With r2SCAN meta-GGA, we obtain for trigonal K2LiCoH6 (potassium lithium cobalt hydride) (P-3m1) a formation energy of -0.38 eV per atom.
Calculations on monoclinic Na2Mn2S3 (sodium manganese sulfide) (C2/c) with r2SCAN meta-GGA yield a formation energy of -1.25 eV per atom.
With r2SCAN meta-GGA, we obtain for Ba2In2Sn5 (P4/mmm) a formation energy of -0.38 eV per atom.
Calculations on trigonal barium nitride (Ba3N2) (P-3m1) with r2SCAN+rVV10 yield a formation energy of -0.60 eV per atom. Experimentally, Ba3N2 (phase not stated) has a formation enthalpy of -376 kJ/mol (single crystal).
With r2SCAN meta-GGA, we obtain for Nb2Ir2InSb (I-42d) a formation energy of -0.60 eV per atom.
With r2SCAN+rVV10, we obtain for monoclinic C10H8Br2HgN2S2 (C2/c) a formation energy of -0.03 eV per atom.
Calculations on La3YN4 (Pm-3m) with r2SCAN meta-GGA yield a formation energy of -1.56 eV per atom.
Calculations on Ru2WAl (P4/mmm) with r2SCAN meta-GGA yield a formation energy of -0.41 eV per atom.
With r2SCAN+U, we obtain for triclinic ZnMnP2O7 (P-1) a formation energy of -2.34 eV per atom.
Calculations on Fe6Zn2B (Fm-3m) with r2SCAN meta-GGA yield a formation energy of 0.04 eV per atom.
With r2SCAN+U, we obtain for rhombohedral FeScF6 (iron scandium fluoride) (R-3) a formation energy of -3.45 eV per atom.
Calculations on monoclinic PuV3O9 (plutonium vanadium oxide) (C2/c) with r2SCAN+U yield a formation energy of -2.61 eV per atom.